hydroxyl-covered monoclinic ZrO$_2$(001) with a bridging OH density of 7.5 × 10¹⁴ cm⁻², Al atom (in C4H10Al; bonded to 2 C, and to 2 O of the surface) of the adsorbed product of the step O-H* + AlEt3 → O-AlEt2* + C2H6, areal coverage of 0.93 per square nanometer by HSE06 ΔSCF on r2SCAN+rVV10 geometries (remark: not checked against measurements; the product may have lower forms) => Al 2p3/2 core-level shift (CLS) referenced to Al with 3 bonded C neighbors in the isolated AlEt3 molecule -1.58 eV
a shorted capacitor of polar (Pca21) Hf0.5Zr0.5O2 (001) between Mo(110) electrodes, 8 cation planes thick, ordered alloy, bcc Mo strained to fit the film, abrupt single-domain model, polarization counted from cubic fluorite, polarized from bottom to top, with one O vacancy between cation planes 7 and 8 from the bottom, on a site that is threefold in the bulk, one per 79 Å², neutral cell, planes counted from the interface that the polarization points away from by r2SCAN+rVV10 (remark: not checked against measurements) => energy shift of the bands in cation layer 7 upon defect formation (E$_F$ set to zero) -0.10 eV, energy shift of the bands in cation layer 8 upon defect formation (E$_F$ set to zero) 0.06 eV
O vacancy with added Cl near the Al$_2$O$_3$/As-terminated In$_{0.5}$Ga$_{0.5}$As(001) interface, a-Al$_2$O$_3$ region, 1.0 Å from interface 1 (top face of As-terminated In$_{0.5}$Ga$_{0.5}$As(001) facing Al$_2$O$_3$) by HISS (remark: one site in one model; one charge is only metastable; the glass itself may hold the carrier; the same calculation in HSE06 missed its lab check) => E$_t$ − E$_v$ (+1/0), In$_{0.5}$Ga$_{0.5}$As 1.07 eV
Al vacancy close to the SiO$_2$/Al$_{0.25}$Ga$_{0.75}$N interface for the two polar orientations of Al$_{0.25}$Ga$_{0.75}$N, 0.6 Å into the Al0.25Ga0.75N from interface 1, the metal face, (0001), of Al0.25Ga0.75N against SiO2, at a site bonded to 3 N + 1 O by HSE06 (remark: one site in one model; a metastable level; includes a wider rearrangement of the stack; this method missed its lab check) => E$_t$ − E$_v$ (+2/+1), Al$_{0.25}$Ga$_{0.75}$N 1.68 eV, trap level (+2/+1) below E$_C$ of Al$_{0.25}$Ga$_{0.75}$N 2.04 eV, thermodynamic transition level ε(+2/+1) relative to the valence band maximum of amorphous SiO$_2$ 2.66 eV, E$_C$ − E$_t$ (+2/+1, a-SiO$_2$) 4.81 eV
t-Hf$_{0.5}$Zr$_{0.5}$O$_2$ (112) slab in vacuum (P42/nmc, 8 cation layers), indices based on a 3.6 × 3.6 × 5.2 Å unit cell, layered Hf/Zr ordering, 3 adsorbed HCl per face, 37 Å² surface cell by LDA on r2SCAN+rVV10 geometries (remark: not checked against measurements; it may have no barrier to the lower form; sensitive to the arrangement of H; only metastable) => absolute difference in E$_{vac}$ between the top and bottom surfaces 0.14 eV
clean GaP(110) surface, etch step HCl(g) → Cl (on 1 Ga) + H (on 1 P) (HCl splitting its H-Cl bond, starting over Ga and P), surface area of 1.25 nm² per cell by RPBE//r2SCAN+rVV10 (remark: not checked against measurements) => E$_{ads}$ before reaction (negative = bound) 0.07 eV, energy of the product relative to the separated reactants -0.80 eV, overall reaction energy of the same dissociative step from non-interacting reactants to the most stable final state found (which may not be bonded as written) -1.00 eV
otherwise H-terminated Ge(001)-(2×1), reaction PH2* + H* → PH* + H2(g) (elimination from an adsorbed fragment; the group's H leaves with the other site's H) at the two atoms of one dimer (Ge-PH2 and Ge-H), A = 2.56 nm² per surface cell by rev-vdW-DF2//r2SCAN+rVV10 (remark: not checked against measurements) => best-site reaction energy, products separated 0.94 eV
amorphous TiO2, one triplet O2 molecule, at one cell's bottleneck, in a ring of 5 Ti and 5 O atoms, centred 1.63 Å from the nearest atom of the undisturbed glass, closest contact O to O 2.26 Å by r2SCAN+rVV10 (remark: not checked against measurements; a learned potential made the glass; bonds of the glass change; the search can miss sites where the gas takes an electron or reacts) => energy barrier for permeation from the gas phase to the highest saddle point on the most favourable path through the glass 2.52 eV, diffusion barrier (highest point on the lowest-barrier path through the glass, relative to the lowest-energy site) 2.47 eV, zero-point vibrational energy correction to the permeation barrier height 0.05 eV